{"compound": "HZO (HfZrO4)", "space_group": "#7", "system": "Ga_Hf-Ti_Hf pair, polar orthorhombic phase, Hf and Zr in alternate (001) planes, charge 0, spin 1/2, about C1 symmetry, nucleus: O with 1 Hf at 2.10 Å, 1 O at 2.17 Å, 1 Ti at 2.17 Å and 1 Zr at 2.22 Å, 2.17 Å from the atom with the most spin", "method": "r2SCAN on HSE06 geometries", "remark": "a lower, rearranged state exists", "quadrupole coupling eQVzz/h of ¹⁷O [MHz]": -6.28, "net spin on the atom (in its Voronoi cell) [electrons]": 0.457}
{"compound": "2H-aluminum nitride", "system": "Ca_Al-Y_Al pair, charge +1, spin 1, about Cs symmetry, nucleus: Al with 4 N at 1.85 to 1.95 Å, 1.95 Å from the atom with the most spin, mean of 2 alike", "method": "DD-PBE0 on HSE06 geometries", "remark": "the isotropic part lacks core polarization", "isotropic ²⁷Al hyperfine coupling a [MHz]": -10.5, "axial ²⁷Al hyperfine coupling b (A∥ = a + 2b) [MHz]": 0.46}
{"compound": "gaseous WH3", "system": "name: tungsten trihydride", "method": "binary-encounter-Bethe (BEB) theory on G0W0 levels//ωB97X-D3(BJ)", "remark": "not checked against measurements", "total electron-impact ionization cross section at 10 eV [Å²]": 0.309, "total electron-impact ionization cross section at 12 eV [Å²]": 0.932, "total electron-impact ionization cross section at 15 eV [Å²]": 2.48, "total electron-impact ionization cross section at 20 eV [Å²]": 4.55, "total electron-impact ionization cross section at 30 eV [Å²]": 6.74, "total electron-impact ionization cross section at 50 eV [Å²]": 7.91}
{"compound": "gallium arsenide (GaAs)", "space_group": "#216", "system": "substitutional S on the As site at the Ga core of the vacancy Frank partial, b = 1/3⟨111⟩, line direction ⟨110⟩, stacking fault on (111), lowest-energy core structure found, one defect per 16.0 Å of dislocation line", "method": "HSE06 on r2SCAN geometries", "remark": "the same calculation in r2SCAN missed its lab check in Si; includes the potential of a charged line, which depends on the cell", "binding energy to the dislocation (positive if they attract, charge +1) [eV]": 0.45}
{"compound": "monoclinic HfO2", "space_group": "P21/c", "system": "N on O's site next to Ta on Hf's site, on the O site with 3 Hf neighbours at a mean 2.08 Å, net spin 1 μB at charge +3 and 0 μB at charge +2, in a metastable form at charge +2", "method": "DD-r2SCAN", "remark": "one charge is never the lowest (negative U); the pair isn't bound at some charges; the host also self-traps holes; such barriers missed their lab check, and real ones can be far lower", "classical capture barrier from the configuration-coordinate curves (hole capture at charge +2) [eV]": 0.17, "Marcus capture barrier (hole capture at charge +2) [eV]": 0.16}
{"compound": "Ta4N3", "space_group": "#139", "system": "Si_Ta, ordered-vacancy NaCl-type structure, most stable of the symmetry-inequivalent sites", "method": "RPBE on r2SCAN geometries", "remark": "not checked against measurements", "solution energy (against bulk Si and bulk Ta) [eV]": 2.04}
{"compound": "wurtzite AlN with Zn on 16.7% of the cation sites and Si on 16.7% of the cation sites", "system": "(0001) film at +1% biaxial strain, one quasi-random Al32Zn8Si8N48 cell, uniform polarization reversal through the layered hexagonal structure", "method": "r2SCAN+rVV10", "mean travel of the anions relative to the cations [Å]": 1.174, "effective charge of an anion over its travel [e]": -3.00}
{"compound": "layered hexagonal AlN alloyed with Zn and Zr (16.7% and 16.7% of the cation sublattice, respectively), flat layers imposed", "system": "ε_xx = ε_yy = +2% referred to the wurtzite phase's (0001) plane, one SQS realization, Al32Zn8Zr8N48", "method": "HSE06 on r2SCAN+rVV10 geometries", "remark": "not checked against measurements", "energy relative to the wurtzite film [meV per formula unit]": 199.2}
{"compound": "amorphous In-Zn oxide (In:Zn = 5:1)", "system": "O atom (bonded to 2 In and 2 Zn; 3.25 Å from the defect) at an O vacancy (charge +2; the missing O was bonded to 2 In and 2 Zn; nearest metals Zn at 2.3 Å, In at 2.4 Å, In at 2.4 Å, Zn at 2.7 Å and In at 3.8 Å)", "method": "DFT (r2SCAN)", "remark": "not checked against measurements; a learned potential made the glass; without the cell's charged background, about 0.2 eV higher per unit of positive charge; with the core hole its sign may differ", "initial-state O 1s binding-energy shift (relative to its element's mean in the defect-free film) [eV]": 0.09, "initial-state O 1s binding-energy shift (relative to the same atom without the defect) [eV]": 0.12}
{"compound": "W–N hydrolysis step in wet etching of surface-oxidized tungsten nitride by aqueous acid (H3O⁺ on the WO2(OH)-NHWO2OH cluster)", "system": "hydrolytic pathway, 1 M etchant, 3 added explicit waters", "method": "LC-ωPBE-D3(BJ)/SMD//B3LYP-D4", "remark": "this method missed its lab check; the metal has fewer neighbors than in many solids, so may react far more easily than its film; the metal may hold too few waters; ωB97M-V's barriers on metals are below measured ones; forms with a further bridge, which can be much lower, were left out", "Gibbs energy barrier at 25 °C (largest rise from the reactants or any minimum reached first) [kJ/mol]": 45.2, "log10 of the Eyring rate per bond in s⁻¹ (25 °C, 1 mol/L of etchant)": 4.9}
{"compound": "the reaction Ni(CH2CHCH2)2* → Ni(CH2CHCH2)(CH2CHCH)* + H* on Ni-terminated δ-Ni2Si(100) (axes b < a < c) precovered with 7.6 H per nm²", "system": "1.05 nm² cell", "method": "rev-vdW-DF2", "remark": "this method missed its lab check on clean surfaces' barriers; the layer rearranges into a higher form than its reference, and a lower one may exist", "activation barrier from the adsorbed reactant [eV]": 0.85, "energy of the transition state relative to the gas-phase reactant [eV]": -1.52}
{"compound": "α-quartz GeO2", "space_group": "P3121", "system": "Al on Ge's site next to F on O's site, charge -1, spin 1/2, about C1 symmetry, nucleus: F with 1 Al at 1.73 Å, part of the defect, 2.29 Å from the atom with the most spin", "method": "hybrid DFT (HSE06)", "remark": "this charge is never the stable one; in a test radical the isotropic part was over 25% off the all-electron value", "isotropic ¹⁹F hyperfine coupling a [MHz]": 808, "axial ¹⁹F hyperfine coupling b (A∥ = a + 2b) [MHz]": 176}
{"compound": "Si(100)-(2×1), with one Br on each dimer atom", "system": "one impact of a neutral 25 eV Cl atom, incident along the normal, aimed at a point 0.1 Å from the highest Si atom, on a line that passes 0.77 Å from Br 2.1 Å above the top and 0.10 Å from Si at the top, slab at 0 K", "method": "r2SCAN molecular dynamics", "remark": "one trajectory, not a mean", "kinetic energy of the atoms that stay (at the run's end, after 603 fs) [eV]": 5.01, "gain in potential energy (at the run's end, after 603 fs) [eV]": 9.82, "energy carried off by the damping that stands for the surrounding solid (at the run's end, after 603 fs) [eV]": 7.19}
{"compound": "Ru(dmbd)(CO) adsorbed on Al/Ru-terminated RuAl(110)", "system": "dmbd: 2,3-dimethylbutadiene", "method": "r2SCAN+rVV10//rev-vdW-DF2", "remark": "the same calculation in rev-vdW-DF2 missed its lab check; the slab's lower magnetic state isn't used", "formation energy (against Ru(s), CH4(g), H2O(g) and H2(g)) [eV]": 6.06}
{"compound": "alpha-Al2O3", "space_group": "R-3c", "system": "C on O's site next to a vacancy of O, net spin 1 μB at charge +3 and 0 μB at charge +2", "method": "DFT (r2SCAN)", "remark": "it has rearranged away from the named sites; one charge is never the lowest (negative U); this method missed its lab check", "transition level above valence band (+3/+2) [eV]": 1.42, "transition level below conduction band (+3/+2) [eV]": 5.73}
{"compound": "gas-phase reaction SiHCl2N(CH3)2 + HCl → SiCl3N(CH3)2 + H2", "method": "r2SCAN-D4//ωB97X-D3(BJ)", "remark": "the same calculation in ωB97M-V missed its lab check on activation energies", "activation enthalpy at 298 K (from separated reactants, singlet path) [kJ/mol]": 128.4}
{"compound": "α-cristobalite SiO2(101) with 4.9 single silanols per nm²", "system": "band of the O-H stretch of weakly hydrogen-bonded OH bonded to Si (the higher in wavenumber of 2 such; 2 modes per cell) at the reacting site before the step Sn-O-H* + HfCl4 → Sn-O-HfCl3* + HCl (earlier: SnCl4 binds at O-H and loses Cl as HCl, then H2O replaces the grafted group's Cl with OH, releasing HCl (three times)), 1.6 nm² cell", "method": "r2SCAN+rVV10", "remark": "not checked against measurements", "infrared intensity (per cell, field normal to the surface) [km/mol]": 18}
{"compound": "N2H4(ads) → NH2NH(ads) + H(ads) on Mo(110) at a C6H6 precoverage of 1.7 nm⁻²", "system": "in-plane cell area 1.75 nm²", "method": "harmonic transition-state theory on RPBE//rev-vdW-DF2", "log10 of the forward rate constant in s⁻¹ (200 °C)": 7.9, "log10 of the forward rate constant in s⁻¹ (300 °C)": 8.7, "log10 of the forward rate constant in s⁻¹ (400 °C)": 9.3, "log10 of the backward rate constant in s⁻¹ (300 °C, per site at unit coverages)": -1.6}
{"compound": "amorphous indium-gallium oxide (1:2 In:Ga)", "system": "Ga atom (bonded to 4 O at 1.79 to 1.92 Å), melt-quench model no. 5, without defects", "method": "r2SCAN with semicore states", "remark": "such values missed their lab check; a learned potential made the glass", "quadrupole coupling C_Q of ⁷¹Ga [MHz]": 23.1}
{"compound": "diamond-cubic germanium", "system": "P_Ge-Sb_Ge pair, at the measured lattice, charge 0, C3v symmetry, atom: the defect's P, with 3 Ge as neighbours", "method": "DFT (r2SCAN)", "single-atom (Einstein) wavenumber (stiffest axis, with all other atoms held) [cm-1]": 338, "single-atom (Einstein) wavenumber (middle axis, with all other atoms held) [cm-1]": 338, "single-atom (Einstein) wavenumber (softest axis, with all other atoms held) [cm-1]": 165}
{"compound": "(100)-oriented LiF surface", "system": "ligand transfer F* + AlH(CH3)2 → H* + AlF(CH3)2, which hands H to a top Li atom (originally bonded to 5 F), surface area of 1.18 nm² per cell", "method": "ωB97M-V//r2SCAN+rVV10", "remark": "not checked against measurements; the ligand ends on another atom", "reaction energy (from the separated reactants to the separated products) [eV]": 0.66}
{"compound": "the reaction Pt(CH2)(CH3)(cod)* → Pt(CH3)(cod)* + CH2* on Pt(111)", "system": "cod: 1,5-cyclooctadiene", "method": "RPBE//rev-vdW-DF2", "remark": "an adsorbate's ring lies on the surface, and has nearly left its metal", "activation barrier from the adsorbed reactant [eV]": 0.24}
{"compound": "gallium interstitial in amorphous Al3O3N", "system": "q = +1 e, Fermi level in mid-gap, arithmetic mean over the global-minimum sites of the cells", "method": "PBEsol on r2SCAN geometries", "remark": "not checked against measurements; a learned potential made the glass", "solution energy (against bulk Ga) [eV]": 0.96, "solution energy (against a free Ga atom) [eV]": -2.11}
{"compound": "amorphous InGaZnO_x (In/Ga/Zn molar ratio 5/1/6)", "system": "H atom (of a hydroxyl; nearest O at 0.970 and 2.44 Å; its O has In at 2.24 Å (which has 6 O), In at 2.25 Å (5 O), Zn at 2.27 Å (5 O)) at interstitial H (charge +1; as a hydroxyl; nearest metals In at 2.6 Å, In at 2.6 Å, Zn at 2.7 Å, Zn at 2.7 Å and In at 3.0 Å)", "method": "DFT (r2SCAN)", "remark": "such values missed their lab check, which had only other elements; a learned potential made the glass", "quadrupole coupling C_Q of ²H [MHz]": 0.290, "field-gradient asymmetry η": 0.05}
{"compound": "intermediate of the gas-phase addition MoO2(acac)2 + NH3 → Mo(NH2O)(acac)2(OH)", "system": "singlet, whose only reacting bonds are the old H-N and the new N-O; acac: acetylacetonate", "method": "ωB97X-D3(BJ)", "entropy at 298 K and 1 bar relative to the separated reactants [J/(mol K)]": -150.4, "total Hirshfeld charge on the first reactant's atoms [e]": -0.52}
{"compound": "clean NiAl(110)", "system": "ordered monolayer of the carboxylic acid C8H8O2 (R-COOH → RCOO* + ½ H2, R = benzyl), molecules packed at 3.46 per nm², 2 to a cell", "method": "optB88-vdW on rev-vdW-DF2 geometries", "remark": "not checked against measurements", "reaction energy per molecule (from the uncoated surface and the gas, negative if favourable) [eV]": -2.25}
{"compound": "β-Ga2O3", "space_group": "C2/m", "system": "Mg on Ga's site next to Si on Ga's site, charge +1, spin 1/2, on the Ga site with 4 O at a mean 1.84 Å and the Ga site with 6 O at a mean 2.00 Å, about C1 symmetry, nucleus: Si with 4 O at 1.64 to 1.66 Å, part of the defect, 4.48 Å from the atom with the most spin", "method": "hybrid DFT (HSE06)", "remark": "the isotropic part lacks core polarization", "principal ²⁹Si hyperfine value (smallest in size) [MHz]": 0.25, "principal ²⁹Si hyperfine value (middle in size) [MHz]": 0.28, "principal ²⁹Si hyperfine value (largest in size) [MHz]": -0.39}
{"compound": "hydroxylated TiO2 (anatase) (001), 4.7 terminal OH/nm^2", "system": "reaction O-H* + SiH3(NiPr2) → O-SiH3* + HNiPr2 (first ligand exchange), A = 1.28 nm² per surface cell", "method": "HSE06-D3(BJ)//r2SCAN+rVV10", "remark": "r2SCAN+rVV10 missed its lab check on barriers; a barrierless path may exist; a higher saddle may lie on the way; the saddle covers only a later part of the step; the saddle covers only part of the step", "reverse barrier (from the adsorbed products) [eV]": 0.39}
{"compound": "antipolar Pbca polymorph of ZrO2 containing 3.12% yttrium in its cation sublattice and 1.56% chlorine in its anion sublattice", "system": "zero external stress, random alloy modelled by one Zr31YO63Cl SQS", "method": "r2SCAN+rVV10", "mean Bader charge of Y [e]": 2.26, "mean Bader charge of Zr [e]": 2.68, "mean Bader charge of O [e]": -1.34, "mean Bader charge of Cl [e]": -0.70}
{"compound": "clean Ta(110)", "system": "reaction AlMe2(OiPr) → AlMe(OiPr)* + Me* (dissociative adsorption), A = 1.23 nm² per surface cell", "method": "RPBE//r2SCAN+rVV10", "remark": "r2SCAN+rVV10 missed its lab check on barriers; a barrierless path may exist; a lower path may exist; the saddle may be that of another motion", "activation barrier (from the adsorbed state) [eV]": 0.11, "transition-state energy (relative to the separated reactants) [eV]": -1.14, "reverse barrier [eV]": 0.58}
{"compound": "the reaction Ni(CO)4* → Ni(CO)3* + CO* on Si-terminated NiSi2(111) precovered with 5.2 I per nm²", "system": "1.15 nm² cell", "method": "optB88-vdW//rev-vdW-DF2", "remark": "the same calculation in rev-vdW-DF2 missed its lab check on clean surfaces' barriers; only an estimate, as no saddle converged; it binds differently on the clean surface", "energy of the transition state less that on the clean surface, both relative to the gas [eV]": 0.52}
{"compound": "wurtzite gallium nitride", "space_group": "#186", "system": "B_Ga-F_i pair, charge -1, C3v symmetry, atom: the defect's B, with 1 F and 3 N as neighbours", "method": "DFT (r2SCAN)", "single-atom (Einstein) wavenumber (stiffest axis, with all other atoms held) [cm-1]": 1001, "single-atom (Einstein) wavenumber (middle axis, with all other atoms held) [cm-1]": 646, "single-atom (Einstein) wavenumber (softest axis, with all other atoms held) [cm-1]": 634}